Q: What does PET-OMat-S+D3(BJ) (machine-learned potential) give for In at the Sc position (In_Sc) (site 2 of 2) in scandium sesquisulfide (#70) (1/16 substitution)?
A: The substitution energy is 3.97 eV.

Task: estimate the r²SCAN-L result for Cu substituting for Ge in Ti5Ge3 (P63/mcm) (1 in 12) (remark: doubtful: it includes the strain energy of another functional's geometry).
Answer: substitution energy 1.81 eV

Q: What does HSE give for the neutral O interstitial (Oᵢ) in Ta₃Bi₂S₆ (tantalum bismuth sulfide) (#193) (44-atom supercell, elemental reference states) (remark: doubtful: it includes the strain energy of another functional's geometry)?
A: The defect formation energy is -0.88 eV.

Q: What does BLYP give for Cr₂Co₅Ir intermetallic (#139)?
A: The density of states within about 0.4 eV of the Fermi level is 1.676 states/eV per atom, the spin polarisation near the Fermi level is 4.95 % and the largest spin moment on one atom is 0.497 μB.

Task: estimate the GGA-PBEsol result for Ti₃Cu₂Al intermetallic (#123).
Answer: density of states within about 0.4 eV of the Fermi level 1.043 states/eV per atom

Q: What does MS2 give for Sn₂PtS₆ (tin platinum sulfide) (#12)?
A: The computed widest gap near the Fermi level is 1.612 eV and the computed gap between filled and empty levels is 1.612 eV.

Task: estimate the MS-B86bl result for Zr at the Hf position (Zr_Hf) (site 1 of 3) in Hf₆TiN₇ (hafnium titanium nitride) (#166) (doped with 16.7% zirconium).
Answer: density of states within about 0.4 eV of the Fermi level 0.318 states/eV per atom

Q: What does HSE give for the (112̄0) surface plane of HgZn₃S₄ (mercury zinc sulfide) (#156) (5.8-Å-thick slab)?
A: The surface energy is 0.36 J/m2.

Task: estimate the r²SCAN result for Rb2TeBr3ClI2 (Cm).
Answer: transverse speed of sound in a polycrystal 1.094 km/s and elastic Debye temperature 107.9 K

Q: What does r²SCAN give for Fe at the Ru position (Fe_Ru) in ruthenium monoboride (#71) (doped with 25% iron)?
A: The density of states within about 0.4 eV of the Fermi level is 0.374 states/eV per atom.

Task: estimate the r²SCAN result for S at the As position (S_As) (site 2 of 2) in Ga₇PAs₂Sb₄ (#8) (1/6 substitution) (remark: doubtful).
Answer: substitution energy 0.19 eV

Q: What does r²SCAN give for a neutral Rb vacancy in RbK4CuSb2 (R-3m) (32-atom cell)?
A: The mean outward shift of the defect site's first shell of neighbours is -0.097 Å and the largest shift of a host atom is 0.244 Å.

Task: estimate the HSE12 result for the (10-10) surface of Mg2Ga (R32) (7.7 Å film).
Answer: computed band gap 0.00 eV

Q: What does optB88-vdW give for Zr at the Ti position (Zr_Ti) (site 3 of 4) in Ti₅Nb₃CN₇ (#8) (1/10 substitution) (remark: doubtful: it includes the strain energy of another functional's geometry)?
A: The substitution energy is 0.13 eV.

Q: What does PET-OMAD-S (machine-learned potential) give for a neutral vacant Al site (Va_Al) (9-fold site) in Ir₂Cu₃Al₃ intermetallic (#156) (32-atom supercell, elemental reference states)?
A: The defect formation energy is 1.79 eV.

Task: estimate the MACE-MPA-0 (machine-learned potential) result for Co at the Pt position (Co_Pt) in Fe₄Pt intermetallic (#87) (1/5 substitution).
Answer: substitution energy 0.36 eV

Task: estimate the DFT-LDA result for a neutral vacant Ge site (Va_Ge) (site 2 of 6) in Ge₁₁Si (#1) (supercell of 36 atoms, under germanium-rich conditions) (remark: doubtful: it includes the strain energy of another functional's geometry).
Answer: defect formation energy 3.06 eV

Task: estimate the r²SCAN result for a neutral In-on-Al antisite defect (In_Al) (site 4 of 4) in InAl₄P₄Sb (#160) (40-atom supercell).
Answer: mean outward shift of the defect site's first shell of neighbours 0.128 Å and largest shift of a host atom 0.135 Å

Q: What does GGA-PBEsol give for gadolinium oxytelluride (#139)?
A: The computed band gap is 1.11 eV.

Q: What does r²SCAN give for P substituting for Te in Ag3GaTe4 (I-42m) (1 in 16)?
A: The lattice constant a is 6.194 Å, the lattice constant c is 12.55 Å, the mean distance from the doped site to its 4 nearest neighbours is 2.393 Å and the change in volume per atom is -2.397 %.

Task: estimate the r²SCAN result for a neutral Fe-on-Ta antisite defect (Fe_Ta) in K₃Ta₂FeO₉ (potassium tantalum iron oxide) (#164) (30-atom supercell).
Answer: net spin moment of the cell 13 μB and largest spin moment on one atom 3.820 μB

Task: estimate the MACE-MPA-0 (machine-learned potential) result for Nb2TeS2 (Cm) (remark: doubtful: it relaxed to a cell whose proportions differ from the given one's by over 8%).
Answer: transverse speed of sound in a polycrystal 1.724 km/s and elastic Debye temperature 199.5 K

Q: What does PET-OMAD-S (machine-learned potential) give for WPt₂Ge₃ (tungsten platinum germanide) (#26) (remark: without LO-TO splitting)?
A: The top optical phonon is 269 cm-1.

Q: What does HSE give for the (001) surface plane of protactinium(IV) chloride (#141) (11.2-Å-thick slab)?
A: The computed band gap is 2.10 eV.